Within r2SCAN+rVV10, SrAg₂SiSe₃S (P1) is found to have a cv at 298 K of 0.310 J/g·K.
Within HSE06 with spin–orbit coupling, n-type carriers in BiInTe₂ (R3m) is found to have a S (900 K, doping 1e+18 cm⁻³) of 12 μV/K, a S (900 K, doping 1e+19 cm⁻³) of 2 μV/K, a S (900 K, doping 1e+20 cm⁻³) of -84 μV/K and a S (900 K, doping 1e+21 cm⁻³) of -99 μV/K.